Calculated properties

crystal & case & functional & remark & result \\
\hline
isolated neutral Pd–Hf atom pair & spin-polarized (unrestricted), lowest state found & scalar-relativistic PBE0 & unlike r2SCAN's & number of spin-up minus spin-down electrons with the atoms 0.6 Å apart 2 \\
isolated neutral Ne–Rh atom pair & spin-polarized (unrestricted), lowest state found & scalar-relativistic MP2 & unlike r2SCAN's & number of spin-up minus spin-down electrons with the atoms 2 Å apart 1 \\